Computed values

## Pd3Cu2In (space group P-6m2, No. 187)
r²SCAN results
ΔHf: 0.09 eV atom⁻¹

## Mg2YSbO6 (space group R-3, No. 148)
LDA results
remark: doubtful: it includes the strain energy of another functional's geometry
ΔHf: -2.90 eV atom⁻¹

## Ti2HfCN2 (space group Imm2, No. 44)
GGA-PBEsol results
ΔHf: -1.59 eV atom⁻¹

## Ba2CaRuS6 (space group I4/m, No. 87)
SevenNet-l3i5 (machine-learned potential) results
ΔHf: -1.19 eV atom⁻¹

## Au3NbSe4 (space group P-43m, No. 215)
r²SCAN results
ΔHf: -0.38 eV atom⁻¹

## NiPd3Ag (space group C2/c, No. 15)
HSE06 results
ΔHf: -0.15 eV atom⁻¹

## BaSrCdAs2 (space group Cmc2_1, No. 36)
GGA-PBEsol results
ΔHf: -0.99 eV atom⁻¹

## YWO4 (space group Cmmm, No. 65)
HSE06 results
ΔHf: -2.62 eV atom⁻¹

## Sr2Zn4InGaGe2 (space group Amm2, No. 38)
GGA-PBEsol results
ΔHf: -0.38 eV atom⁻¹

## ZnO2 (space group Pa-3)
GGA-PBEsol results
ΔHf: -0.83 eV atom⁻¹
measured: formation enthalpy -300 kJ/mol

## Pd2Co3In3 (space group P-62m)
GGA-PBEsol results
ΔHf: 0.06 eV atom⁻¹

## Sc2IrZn (space group Fm-3m, No. 225)
HSE06 results
remark: doubtful: it includes the strain energy of another functional's geometry
ΔHf: -0.82 eV atom⁻¹

## ordered Ga0.75Al0.25P (space group P3m1, No. 156)
LDA results
ΔHf: -0.47 eV atom⁻¹

## ordered InP0.75As0.25 (space group Pmm2, No. 25)
GGA-PBEsol results
ΔHf: -0.20 eV atom⁻¹

## CdMg6S7 (space group R3m, No. 160)
HSE06 results
ΔHf: -1.46 eV atom⁻¹

## Sn2Ge2STe2Se (space group Pm, No. 6)
rVV10 results
ΔHf: -0.28 eV atom⁻¹

## Mg3BiI3 (space group Pm)
PET-OMat-S (machine-learned potential) results
ΔHf: -0.75 eV atom⁻¹

## RuPt5 (space group C2/m, No. 12)
GGA-PBEsol results
ΔHf: 0.01 eV atom⁻¹

## Pb7STe6 (space group R-3m, No. 166)
r²SCAN results
ΔHf: -0.53 eV atom⁻¹

## NaAlP2Se3S3 (space group P1, No. 1)
rVV10 results
ΔHf: -0.60 eV atom⁻¹

## Si2GeSn (space group Cm)
PET-OMAD-S (machine-learned potential) results
ΔHf: 0.22 eV atom⁻¹

## Ti3MoRu2 (space group Cmmm)
MS0 results
remark: doubtful: it includes the strain energy of another functional's geometry
ΔHf: -0.60 eV atom⁻¹

## K3LuBrCl5 (space group P1, No. 1)
GGA-PBEsol results
ΔHf: -2.12 eV atom⁻¹

## Li2AgPS4 (space group I-42m)
GGA-PBEsol results
ΔHf: -0.71 eV atom⁻¹

## LaMn2SbAs (space group Cmcm, No. 63)
GGA-PBEsol results
ΔHf: -0.49 eV atom⁻¹

## Y2Se3 (space group R-3c)
MS2 results
remark: doubtful: it includes the strain energy of another functional's geometry
ΔHf: -2.01 eV atom⁻¹

## Cs2Mg2SnTe4 (space group C2/m, No. 12)
GGA-PBEsol results
ΔHf: -0.85 eV atom⁻¹

## CoPdAs (space group F-43m, No. 216)
r2SCAN+rVV10 results
remark: doubtful: a missing or small moment may come from starting with too little spin, or none
ΔHf: -0.06 eV atom⁻¹

## ZrPtS3Te (space group P3m1, No. 156)
r2SCAN+rVV10+SOC results
ΔHf: -1.12 eV atom⁻¹

## CdZr (space group P4/nmm)
LAK results
ΔHf: -0.09 eV atom⁻¹

## TiPd2Sb (space group P4/mmm, No. 123)
HSE06 results
ΔHf: -0.66 eV atom⁻¹

## Zn3InGaO6 (space group R3m, No. 160)
GGA-PBEsol results
ΔHf: -1.62 eV atom⁻¹